{"formula": "PtNaTeO₆", "sg": "P3̄1c", "xc": "DFT (r2SCAN)", "Vzz(Na) [×10²¹ V/m²]": -0.41, "ηQ(Na)": 0.01, "magnitude of the Na quadrupole coupling constant [MHz]": 1.03, "maximum sodium nuclear quadrupole resonance (NQR) frequency [MHz]": 0.514, "Vzz(Te) [×10²¹ V/m²]": 8.18, "ηQ(Te)": 0.01}
{"formula": "In₃Zn₃Sc₂", "sg": "P6̄m2", "xc": "DFT (r2SCAN)", "Vzz(Zn) [×10²¹ V/m²]": 3.31, "ηQ(Zn)": 0.35, "magnitude of the Zn quadrupole coupling constant [MHz]": 9.77, "maximum zinc nuclear quadrupole resonance (NQR) frequency [MHz]": 2.87, "Vzz(In) [×10²¹ V/m²]": 8.56, "ηQ(In)": 0.35}
{"formula": "Al₂Pt₂Ba", "sg": "P2₁/c", "xc": "DFT (r2SCAN)", "Vzz(Ba) [×10²¹ V/m²]": 9.21, "ηQ(Ba)": 0.95, "magnitude of the Ba quadrupole coupling constant [MHz]": 52.6, "maximum barium nuclear quadrupole resonance (NQR) frequency [MHz]": 30.0}
{"formula": "Ge₃AsP₂", "sg": "C2/m", "xc": "r2SCAN+rVV10", "Vzz(As) [×10²¹ V/m²]": -6.42, "ηQ(As)": 0.15, "magnitude of the As quadrupole coupling constant [MHz]": 48.3, "maximum arsenic nuclear quadrupole resonance (NQR) frequency [MHz]": 24.2}
{"formula": "UBaKCl₆", "sg": "P3̄1c", "xc": "r2SCAN+U", "Vzz(K) [×10²¹ V/m²]": 0.68, "ηQ(K)": 0.00, "magnitude of the K quadrupole coupling constant [MHz]": 0.997, "maximum potassium nuclear quadrupole resonance (NQR) frequency [MHz]": 0.498, "Vzz(Ba) [×10²¹ V/m²]": 6.44, "ηQ(Ba)": 0.00}
{"formula": "La2VZnN", "sg": "P4/mmm", "xc": "DFT (r2SCAN)", "Vzz(N) [×10²¹ V/m²]": -3.85, "ηQ(N)": 0.00, "magnitude of the N quadrupole coupling constant [MHz]": 1.90, "maximum nitrogen nuclear quadrupole resonance (NQR) frequency [MHz]": 1.43}
{"formula": "Al₂FeZr₆", "sg": "P6̄2m", "xc": "DFT (r2SCAN)", "Vzz(Fe) [×10²¹ V/m²]": 7.30, "ηQ(Fe)": 0.01, "Vzz(Al) [×10²¹ V/m²]": 3.04, "ηQ(Al)": 0.01, "magnitude of the Al quadrupole coupling constant [MHz]": 10.8, "maximum aluminum nuclear quadrupole resonance (NQR) frequency [MHz]": 3.24}
{"formula": "Tl₂MnF₅·H₂O", "sg": "Cmcm", "xc": "r2SCAN+U+rVV10", "Vzz(O) [×10²¹ V/m²]": -12.4, "ηQ(O)": 0.91, "magnitude of the O quadrupole coupling constant [MHz]": 7.67, "maximum oxygen nuclear quadrupole resonance (NQR) frequency [MHz]": 2.06, "Vzz(H) [×10²¹ V/m²]": 3.50, "ηQ(H)": 0.11}
{"formula": "CdTlNa₂F₈", "sg": "Pmmm", "xc": "DFT (r2SCAN)", "Vzz(Cd) [×10²¹ V/m²]": -2.71, "ηQ(Cd)": 0.77}
{"formula": "ScFeAl", "sg": "Imma", "xc": "DFT (r2SCAN)", "Vzz(Al) [×10²¹ V/m²]": 1.64, "ηQ(Al)": 0.79, "magnitude of the Al quadrupole coupling constant [MHz]": 5.82, "maximum aluminum nuclear quadrupole resonance (NQR) frequency [MHz]": 1.59}
{"formula": "hafnium pyroarsenate", "sg": "C2/c", "xc": "DFT (r2SCAN)", "Vzz(Hf) [×10²¹ V/m²]": 7.61, "ηQ(Hf)": 0.61, "magnitude of the Hf quadrupole coupling constant [MHz]": 620, "maximum hafnium nuclear quadrupole resonance (NQR) frequency [MHz]": 128, "Vzz(As) [×10²¹ V/m²]": 10.1, "ηQ(As)": 0.15}
{"formula": "CuPt₂Ca₄", "sg": "R3̄m", "xc": "DFT (r2SCAN)", "Vzz(Cu) [×10²¹ V/m²]": 0.15, "ηQ(Cu)": 0.00, "magnitude of the Cu quadrupole coupling constant [MHz]": 0.790, "maximum copper nuclear quadrupole resonance (NQR) frequency [MHz]": 0.395}
{"formula": "cubic perovskite ZnAgF₃", "xc": "DFT (r2SCAN)", "Vzz(Ag) [×10²¹ V/m²]": 0.00, "Vzz(Zn) [×10²¹ V/m²]": 0.00, "Vzz(F) [×10²¹ V/m²]": 7.03, "ηQ(F)": 0.00}
{"formula": "PdSrSb₃", "sg": "Pbcm", "xc": "r2SCAN+rVV10", "Vzz(Sr) [×10²¹ V/m²]": 1.38, "ηQ(Sr)": 0.18, "magnitude of the Sr quadrupole coupling constant [MHz]": 10.2, "maximum strontium nuclear quadrupole resonance (NQR) frequency [MHz]": 1.69, "Vzz(Pd) [×10²¹ V/m²]": 3.04, "ηQ(Pd)": 0.68}
{"formula": "SnY₂Ge₂", "sg": "P4/mbm", "xc": "DFT (r2SCAN)", "Vzz(Y) [×10²¹ V/m²]": 5.69, "ηQ(Y)": 0.36, "Vzz(Sn) [×10²¹ V/m²]": -19.1, "ηQ(Sn)": 0.00, "Vzz(Ge) [×10²¹ V/m²]": -10.9, "ηQ(Ge)": 0.04}
{"formula": "CuAlOTe", "sg": "P4/nmm", "xc": "DFT (r2SCAN)", "Vzz(Cu) [×10²¹ V/m²]": 0.74, "ηQ(Cu)": 0.00, "magnitude of the Cu quadrupole coupling constant [MHz]": 3.95, "maximum copper nuclear quadrupole resonance (NQR) frequency [MHz]": 1.98, "Vzz(Al) [×10²¹ V/m²]": 0.66, "ηQ(Al)": 0.00}
{"formula": "Al₂Pd₈Zr", "sg": "Immm", "xc": "DFT (r2SCAN)", "Vzz(Zr) [×10²¹ V/m²]": -1.44, "ηQ(Zr)": 0.77, "magnitude of the Zr quadrupole coupling constant [MHz]": 6.11, "maximum zirconium nuclear quadrupole resonance (NQR) frequency [MHz]": 1.68, "Vzz(Al) [×10²¹ V/m²]": 1.09, "ηQ(Al)": 0.72}
{"formula": "NiCsP₃O₉", "sg": "R3", "xc": "r2SCAN+U", "Vzz(Cs) [×10²¹ V/m²]": -16.9, "ηQ(Cs)": 0.00, "magnitude of the Cs quadrupole coupling constant [MHz]": 1.41, "maximum cesium nuclear quadrupole resonance (NQR) frequency [MHz]": 0.301, "Vzz(Ni) [×10²¹ V/m²]": 0.23, "ηQ(Ni)": 0.00}
{"formula": "Rh₆Fe₂B", "sg": "Fm3̄m", "xc": "DFT (r2SCAN)", "Vzz(Fe) [×10²¹ V/m²]": 0.00, "Vzz(Rh) [×10²¹ V/m²]": -1.79, "ηQ(Rh)": 0.00, "Vzz(B) [×10²¹ V/m²]": 0.00}
{"formula": "MnMg₁₃", "sg": "C2/m", "xc": "DFT (r2SCAN)", "Vzz(Mn) [×10²¹ V/m²]": 1.13, "ηQ(Mn)": 0.91, "magnitude of the Mn quadrupole coupling constant [MHz]": 9.05, "maximum manganese nuclear quadrupole resonance (NQR) frequency [MHz]": 2.43}
{"formula": "RhNiAs", "sg": "P4/nmm", "xc": "DFT (r2SCAN)", "Vzz(As) [×10²¹ V/m²]": -4.38, "ηQ(As)": 0.00, "magnitude of the As quadrupole coupling constant [MHz]": 32.9, "maximum arsenic nuclear quadrupole resonance (NQR) frequency [MHz]": 16.5}
{"formula": "GaZnAgCu", "sg": "P4mm", "xc": "DFT (r2SCAN)", "Vzz(Zn) [×10²¹ V/m²]": 0.78, "ηQ(Zn)": 0.00, "magnitude of the Zn quadrupole coupling constant [MHz]": 2.30, "maximum zinc nuclear quadrupole resonance (NQR) frequency [MHz]": 0.691}
{"formula": "PbMn₃B₄O₁₂", "sg": "R32", "xc": "r2SCAN+U", "Vzz(Pb) [×10²¹ V/m²]": -8.90, "ηQ(Pb)": 0.00, "Vzz(Mn) [×10²¹ V/m²]": -5.30, "ηQ(Mn)": 0.12, "magnitude of the Mn quadrupole coupling constant [MHz]": 42.3, "maximum manganese nuclear quadrupole resonance (NQR) frequency [MHz]": 12.7}
{"formula": "La2GaSn", "sg": "Amm2", "xc": "DFT (r2SCAN)", "Vzz(Ga) [×10²¹ V/m²]": -5.65, "ηQ(Ga)": 0.72, "magnitude of the Ga quadrupole coupling constant [MHz]": 23.4, "maximum gallium nuclear quadrupole resonance (NQR) frequency [MHz]": 12.6, "Vzz(Sn) [×10²¹ V/m²]": -10.1, "ηQ(Sn)": 0.75}